Calculated properties

Crystal & Space group & Method & Conduction-band effective mass [m_e] \\
\hline
GaAl3P3Sb & Amm2 & LAK & 0.19 \\